Computed values

According to r2SCAN meta-GGA, Cu2HfMg (Fm-3m, no. 225) has a cell volume per atom of 15.6 A^3/atom.